Computed values

HSE06 run on tetragonal YAuCu in I4mm, no. 107 finished: elastic Debye temperature = 214.4 K
rev-vdW-DF2 run on CdAt2 in I-42d finished: elastic Debye temperature = 84.58 K
PBEsol run on rhombohedral cesium bromodichloride (CsBrCl2) in R-3m, no. 166 finished: elastic Debye temperature = 139.7 K
PBEsol run on tetragonal BeMg3Te4 in I-42m, no. 121 finished: elastic Debye temperature = 210.0 K
PBEsol run on InAlPAs in P-4m2 finished: elastic Debye temperature = 328.9 K
PBEsol run on trigonal LiYTe2 in P-3m1, no. 164 finished: elastic Debye temperature = 235.4 K
r2SCAN run on tetragonal MgGa2SnN4 in I-42m, no. 121 finished: elastic Debye temperature = 552.1 K
PET-OMAD-S (machine-learned potential) run on monoclinic SrTlClBr2 in P21/m, no. 11 finished: elastic Debye temperature = 119.2 K